Crystal; Case; Method; Remark; Result
hydroxylated (101) surface of α-cristobalite SiO2 with 4.9 single silanol groups nm⁻²; "etch step H(g) → H (on its neighbour O), with none of the surface's bonds parted, though O-Si is stretched to 2.3 Å (the first reaction of H• near the Si-O back bond of (*O)2(*S)SiF; S in place of one of the site's O neighbours), cell area 1.63 nm²"; r2SCAN+rVV10; not checked against measurements; "adsorption energy before reaction (negative if bound) -0.08 eV; reaction energy (from the separated reactants to the product) 0.72 eV"
Si(110), with one H on each top Si atom; etch step (*Si)(*SiH)2Si• + NF3(g) → (*Si)(*SiH)2SiF + NF2(g) (the dangling bond taking F from NF3), 1.25 nm² cell; HSE06-D3(BJ)//r2SCAN+rVV10 with a CCSD(T) cluster correction; not checked against measurements; "adsorption energy before reaction (negative if bound) -0.10 eV; reaction energy (from the separated reactants to the separated products) -3.33 eV; reaction energy (from the separated reactants to the adsorbed products, before desorption) -3.43 eV; desorption energy of the gaseous product 0.10 eV"